First-principles data

Formula  Symmetry  Theory  Debye temperature Θ<sub>D</sub> from the average sound velocity [K]
ordered Ga<sub>0.5</sub>Al<sub>0.5</sub>As<sub>0.75</sub>Sb<sub>0.25</sub>  Cmm2, No. 35  PET-OMAD-S (machine-learned potential)  312.6